DFT results

r2SCAN predicts that ScZn2Al (space group P4/mmm) has a CIELAB lightness of 78, a color coordinate a* of -1, a CIE 1976 b* coordinate of 4 and a chroma in the CIE L*a*b* colour space of 4.
r2SCAN gives Sc3Te (space group P4/mmm) a CIELAB lightness of 68, a color coordinate a* of 1, a CIE 1976 b* coordinate of 0.00 and a chroma in the CIE L*a*b* colour space of 2.
r2SCAN gives YPt3Ga3 (space group R-3) a CIELAB lightness of 77, a color coordinate a* of 2, a CIE 1976 b* coordinate of 2 and a chroma in the CIE L*a*b* colour space of 2.
r2SCAN predicts that ThB12 (space group Fm-3m) has a CIELAB lightness of 72, a color coordinate a* of -18, a CIE 1976 b* coordinate of 3 and a chroma in the CIE L*a*b* colour space of 18.
r2SCAN gives ZnTi6N4 (space group Cmcm) a CIELAB lightness of 79, a color coordinate a* of 1, a CIE 1976 b* coordinate of 4 and a chroma in the CIE L*a*b* colour space of 4.
r2SCAN gives ZrRh2Au (space group P4/mmm) a CIELAB lightness of 81, a color coordinate a* of -2, a CIE 1976 b* coordinate of -2 and a chroma in the CIE L*a*b* colour space of 3.
r2SCAN predicts that Cu2HfGa (space group Fm-3m) has a CIELAB lightness of 75, a color coordinate a* of 3, a CIE 1976 b* coordinate of 1 and a chroma in the CIE L*a*b* colour space of 3.
r2SCAN gives ZrNiAuIn (space group F-43m) a CIELAB lightness of 73, a color coordinate a* of -5, a CIE 1976 b* coordinate of -2 and a chroma in the CIE L*a*b* colour space of 5.
r2SCAN gives Cu4ZnS4 (space group I-42m) a CIELAB lightness of 38, a color coordinate a* of -14, a CIE 1976 b* coordinate of -20 and a chroma in the CIE L*a*b* colour space of 25.
r2SCAN predicts that MgPtAg (space group C2/m) has a CIELAB lightness of 84, a color coordinate a* of -2, a CIE 1976 b* coordinate of 8 and a chroma in the CIE L*a*b* colour space of 8.
r2SCAN gives Ca2NiAs2 (space group C2/m) a CIELAB lightness of 69, a color coordinate a* of -2, a CIE 1976 b* coordinate of 0.00 and a chroma in the CIE L*a*b* colour space of 2.
r2SCAN predicts that Sr2Au3Al (space group Fmmm) has a CIELAB lightness of 81, a color coordinate a* of -2, a CIE 1976 b* coordinate of 0.00 and a chroma in the CIE L*a*b* colour space of 2.
r2SCAN gives HfNbCu (space group P4/nmm) a CIELAB lightness of 79, a color coordinate a* of 0.00, a CIE 1976 b* coordinate of 1 and a chroma in the CIE L*a*b* colour space of 1.
r2SCAN gives HfTa2N (space group P4/nmm) a CIELAB lightness of 77, a color coordinate a* of 6, a CIE 1976 b* coordinate of 3 and a chroma in the CIE L*a*b* colour space of 7.
r2SCAN gives MgPd2Ga4 (space group P42/mnm) a CIELAB lightness of 86, a color coordinate a* of 0.00, a CIE 1976 b* coordinate of 1 and a chroma in the CIE L*a*b* colour space of 1.
r2SCAN predicts that CaAu3Si (space group P4/nmm) has a CIELAB lightness of 81, a color coordinate a* of 3, a CIE 1976 b* coordinate of 5 and a chroma in the CIE L*a*b* colour space of 5.
r2SCAN predicts that YPt3As (space group I4mm) has a CIELAB lightness of 74, a color coordinate a* of 4, a CIE 1976 b* coordinate of -4 and a chroma in the CIE L*a*b* colour space of 6.
r2SCAN gives Sn2SbO6 (space group P42/mnm) a CIELAB lightness of 41, a color coordinate a* of 7, a CIE 1976 b* coordinate of 20 and a chroma in the CIE L*a*b* colour space of 21.
r2SCAN predicts that Mg3Rh4Zn (space group R-3m) has a CIELAB lightness of 76, a color coordinate a* of 3, a CIE 1976 b* coordinate of 0.00 and a chroma in the CIE L*a*b* colour space of 3.
r2SCAN gives Ca2C2At (space group C2/c) a CIELAB lightness of 43, a color coordinate a* of -2, a CIE 1976 b* coordinate of 1 and a chroma in the CIE L*a*b* colour space of 3.
r2SCAN predicts that NbPt5Zn (space group P4/mmm) has a CIELAB lightness of 82, a color coordinate a* of -2, a CIE 1976 b* coordinate of -5 and a chroma in the CIE L*a*b* colour space of 5.
r2SCAN gives Mg3NiAl3Si2 (space group P-62m) a CIELAB lightness of 82, a color coordinate a* of 6, a CIE 1976 b* coordinate of 1 and a chroma in the CIE L*a*b* colour space of 6.
r2SCAN gives La3Ag3Au2 (space group P-62m) a CIELAB lightness of 78, a color coordinate a* of 1, a CIE 1976 b* coordinate of 8 and a chroma in the CIE L*a*b* colour space of 8.
r2SCAN gives LiY3S4 (space group Pm-3m) a CIELAB lightness of 55, a color coordinate a* of 30, a CIE 1976 b* coordinate of 53 and a chroma in the CIE L*a*b* colour space of 61.